First-principles data

SiH4 adsorbed on Ru/Si-terminated CsCl-type RuSi(110) precovered with 14.4 F per nm² (0.97 nm² cell) was studied in rev-vdW-DF2 (remark: the surface itself rearranges; an adsorbed state may be short-lived; only a state on top of the layer, and a chemisorbed one may have been missed; it may split as it lands; the layer has a lower arrangement that the search missed; may include a further rebuilding of the surface; the layer is metastable), where its net Bader charge on the adsorbate equals 0.03 e, its work function change on adsorption equals -0.04 eV and its highest harmonic wavenumber of the adsorbate equals 2188 cm-1.
Within rev-vdW-DF2, CH3OH(ads) on Ir(211) with an initial EtCp coverage of 1.6 per nm² (1.82 nm² cell) is found to have a net Bader charge on the adsorbate of 0.06 e, a work function change on adsorption of -0.21 eV and a highest harmonic wavenumber of the adsorbate of 3415 cm-1.
H* on Si-terminated Mo3Si(110) with N(CH3)2* preadsorbed at a coverage of 3.7 nm⁻² (1.35 nm² cell) was studied in rev-vdW-DF2 (remark: the search may have missed a lower arrangement of the layer), where its net Bader charge on the adsorbate equals -0.38 e, its work function change on adsorption equals -0.01 eV and its highest harmonic wavenumber of the adsorbate equals 1300 cm-1.
HCO adsorbed on Ru(10-15) already carrying 8.9 O adatoms per square nanometre (1.35 nm² cell) was studied in rev-vdW-DF2 (remark: the layer rearranges into a higher form than its reference, and a lower one may exist; the search may have missed a lower arrangement of the layer), where its net Bader charge on the adsorbate equals -0.24 e, its work function change on adsorption equals -0.02 eV and its highest harmonic wavenumber of the adsorbate equals 2865 cm-1.
CH2 on Al/Co-terminated CoAl(110) with 7.7 preadsorbed CH3 per nm² (0.91 nm² cell) was studied in rev-vdW-DF2, where its net Bader charge on the adsorbate equals -1.00 e, its work function change on adsorption equals 0.05 eV and its highest harmonic wavenumber of the adsorbate equals 2898 cm-1.
Within r2SCAN+rVV10, CO on bare TiO2 anatase (001) (coverage 0.78 per nm², intact) (remark: the real surface's reconstruction is left out; the surface is metastable, as it has a lower form; a bond of the surface opens) is found to have a net Bader charge on the adsorbate of 0.14 e and a vacuum level shift on adsorption of 0.49 eV.
AlH(CH3)2 on the Al-terminated (110) surface of Al3Ta precovered with 17.9 Ta/nm² (1.4 nm² cell) was studied in rev-vdW-DF2 (remark: it may split as it lands), where its net Bader charge on the adsorbate equals -0.72 e, its work function change on adsorption equals -0.33 eV and its highest harmonic wavenumber of the adsorbate equals 3011 cm-1.
Within rev-vdW-DF2, Al(C2H5)(CH3O) on Al-terminated ZrAl3(110) with the ZrAl₃-type (D0₂₃) structure is found to have a net Bader charge on the adsorbate of -0.48 e, a work function change on adsorption (one adsorbate per 1.47 nm²) of -0.29 eV and a highest harmonic wavenumber of the adsorbate of 3022 cm-1.
SiMe3Cl adsorbed on bare monoclinic ZrO2(001) (coverage 0.93 per nm², intact) was studied in r2SCAN+rVV10 (remark: the surface is metastable, as it has a lower form; at best metastable, as a reacted form is lower in r2SCAN+rVV10; a bond of the surface opens), where its net Bader charge on the adsorbate equals 0.05 e and its vacuum level shift on adsorption equals -1.18 eV.
O3 on 1 ML H-capped Ge(111) (one H atop each top Ge) (coverage 0.80 per nm², intact) was studied in r2SCAN+rVV10 (remark: at best metastable, as a reacted form is lower in r2SCAN+rVV10), where its net Bader charge on the adsorbate equals -0.77 e, its vacuum level shift on adsorption equals 0.48 eV and its magnitude of the adsorbate's Hirshfeld spin moment equals 0.96 μB.
Ti(cyclo[CCHCHCHCH])Cp adsorbed on Si/Ti-terminated C54-TiSi2(131) (axes a < b < c) was studied in rev-vdW-DF2 (remark: an adsorbate's ring lies on the surface, and has nearly left its metal), where its net Bader charge on the adsorbate equals -0.05 e, its work function change on adsorption (one adsorbate per 1.84 nm²) equals -0.31 eV and its highest harmonic wavenumber of the adsorbate equals 3161 cm-1.
Within rev-vdW-DF2, Al/Ru-terminated RuAl(110) with adsorbed CH3CH2CHC is found to have a net Bader charge on the adsorbate of -0.69 e, a work function change on adsorption (one adsorbate per 1.01 nm²) of -0.40 eV and a highest harmonic wavenumber of the adsorbate of 3012 cm-1.